{"compound": "(11-20)-oriented Co4NiPd surface", "space_group": "#187", "system": "slab thickness = 6.3 Å", "method": "EAM (force field)", "surface energy [J/m2]": 2.01}
{"compound": "(110)-oriented CrMnTiV surface", "space_group": "#216", "system": "slab thickness = 6.2 Å", "method": "GGA-PBEsol", "remark": "doubtful", "surface energy [J/m2]": 2.98}
{"compound": "AgTeF6", "space_group": "Fm-3m", "system": "(001) surface, 8.6 Å film", "method": "r2SCAN+SOC", "remark": "doubtful: it includes the strain energy of another functional's geometry", "surface energy [J/m2]": 0.15}
{"compound": "(100)-oriented MoPd2 surface", "space_group": "#63", "system": "slab thickness = 16.4 Å", "method": "DFT-LDA", "remark": "doubtful: it includes the strain energy of another functional's geometry", "surface energy [J/m2]": 2.78}
{"compound": "(11-20)-oriented H6NiSr surface", "space_group": "#166", "system": "slab thickness = 7.0 Å", "method": "HSE", "surface energy [J/m2]": 0.61}
{"compound": "(001)-oriented Ag2Ca3F8 surface", "space_group": "#10", "system": "slab thickness = 9.6 Å", "method": "r²SCAN", "surface energy [J/m2]": 0.40}
{"compound": "(010)-oriented ordered In0.2Ga0.6Al0.2P surface", "space_group": "#8", "system": "slab thickness = 5.9 Å", "method": "PET-OMat-S (machine-learned potential)", "surface energy [J/m2]": 0.76}
{"compound": "(11-20)-oriented AlNZr2 surface", "space_group": "#166", "system": "slab thickness = 9.6 Å", "method": "GGA-PBEsol", "surface energy [J/m2]": 2.01}
{"compound": "(100)-oriented InPt3 surface", "space_group": "#139", "system": "slab thickness = 6.1 Å", "method": "MS-B86bl", "remark": "doubtful: it includes the strain energy of another functional's geometry", "surface energy [J/m2]": 1.51}
{"compound": "(110)-oriented Au5Bi4Cu surface", "space_group": "#79", "system": "slab thickness = 18.2 Å", "method": "MACE-MPA-0 (machine-learned potential)", "surface energy [J/m2]": 0.32}
{"compound": "YAu2Ga2", "space_group": "P4/nmm", "system": "(100) surface, 8.5 Å film", "method": "r²SCAN", "remark": "doubtful: the cells may differ in a second way, such as a distortion that only some of them made, so their differences needn't come from the stated change", "surface energy [J/m2]": 1.10}
{"compound": "(100)-oriented In3Ru surface", "space_group": "#136", "system": "slab thickness = 10.5 Å", "method": "HSE", "remark": "doubtful: it includes the strain energy of another functional's geometry", "surface energy [J/m2]": 1.64}
{"compound": "TiNbMoZn", "space_group": "P4mm", "system": "(110) surface, 9.2 Å film", "method": "SevenNet-l3i5 (machine-learned potential)", "surface energy [J/m2]": 1.67}
{"compound": "(110)-oriented ordered LaIn0.5Ga0.5 surface", "space_group": "#123", "system": "slab thickness = 8.0 Å", "method": "HSE", "remark": "doubtful: it includes the strain energy of another functional's geometry", "surface energy [J/m2]": 0.92}
{"compound": "(10-10)-oriented Al2Au4CuMg surface", "space_group": "#166", "system": "slab thickness = 3.9 Å", "method": "r²SCAN", "surface energy [J/m2]": 1.05}
{"compound": "Ag3Zn3In", "space_group": "P63/m", "system": "(0001) surface, 9.3 Å film", "method": "MACE-MPA-0 (machine-learned potential)", "surface energy [J/m2]": 0.60}
{"compound": "Nb4AlC2As", "space_group": "P-6m2", "system": "(11-20) surface, 8.0 Å film", "method": "HSE", "remark": "doubtful: it includes the strain energy of another functional's geometry", "surface energy [J/m2]": 2.60}
{"compound": "(110)-oriented Pd5Sn surface", "space_group": "#67", "system": "slab thickness = 4.5 Å", "method": "PET-OMat-S (machine-learned potential)", "surface energy [J/m2]": 1.15}
{"compound": "(001)-oriented Ge2NiPd2V surface", "space_group": "#115", "system": "slab thickness = 19.9 Å", "method": "optB88-vdW", "remark": "doubtful: it includes the strain energy of another functional's geometry", "surface energy [J/m2]": 1.07}
{"compound": "(010)-oriented Al5SrZn2 surface", "space_group": "#71", "system": "slab thickness = 14.6 Å", "method": "r2SCAN+SOC", "remark": "doubtful: it includes the strain energy of another functional's geometry", "surface energy [J/m2]": 0.91}
{"compound": "(010)-oriented ordered GaP0.2As0.6Sb0.2 surface", "space_group": "#8", "system": "slab thickness = 8.1 Å", "method": "HISS+SOC", "remark": "doubtful: it includes the strain energy of another functional's geometry", "surface energy [J/m2]": 0.71}
{"compound": "aluminium (Al)", "space_group": "#139", "system": "(110) surface plane, slab thickness = 16.0 Å", "method": "AM05", "remark": "doubtful: it includes the strain energy of another functional's geometry", "surface energy [J/m2]": 1.19, "experiment": "Al (Fm-3m): mean surface energy 1.1 J/m² (300 K, approximate)"}
{"compound": "(010)-oriented GaLa2Ni2 surface", "space_group": "#15", "system": "slab thickness = 5.5 Å", "method": "r²SCAN", "surface energy [J/m2]": 0.97}
{"compound": "cobalt diselenide (CoSe2)", "space_group": "#227", "system": "(001) surface plane, slab thickness = 9.6 Å", "method": "r²SCAN", "remark": "doubtful: it includes the strain energy of another functional's geometry", "surface energy [J/m2]": 0.59}
{"compound": "(100)-oriented CeGe2Ni2 surface", "space_group": "#139", "system": "slab thickness = 4.1 Å", "method": "GGA-PBEsol", "surface energy [J/m2]": 1.53}
{"compound": "(11-20)-oriented Al2PtSr surface", "space_group": "#166", "system": "slab thickness = 8.6 Å", "method": "PET-OMat-S (machine-learned potential)", "surface energy [J/m2]": 1.01}
{"compound": "(010)-oriented La6P5S surface", "space_group": "#12", "system": "slab thickness = 6.3 Å", "method": "MACE-MPA-0 (machine-learned potential)", "surface energy [J/m2]": 1.32}
{"compound": "(110)-oriented Ni2PdSc3 surface", "space_group": "#123", "system": "slab thickness = 9.0 Å", "method": "DFT-LDA", "remark": "doubtful: it includes the strain energy of another functional's geometry", "surface energy [J/m2]": 1.48}
{"compound": "(11-20)-oriented BGa3N3P surface", "space_group": "#156", "system": "slab thickness = 7.9 Å", "method": "r²SCAN", "surface energy [J/m2]": 1.52}
{"compound": "(11-20)-oriented Al6CoCu2Ru surface", "space_group": "#156", "system": "slab thickness = 4.1 Å", "method": "MACE-MPA-0 (machine-learned potential)", "surface energy [J/m2]": 1.37}
{"compound": "(100)-oriented CoMo2Ni surface", "space_group": "#139", "system": "slab thickness = 7.4 Å", "method": "DFT-LDA", "remark": "doubtful: it includes the strain energy of another functional's geometry", "surface energy [J/m2]": 3.15}
{"compound": "(100)-oriented Ba2Cu4Zn5 surface", "space_group": "#12", "system": "slab thickness = 15.3 Å", "method": "GGA-PBEsol", "surface energy [J/m2]": 1.07}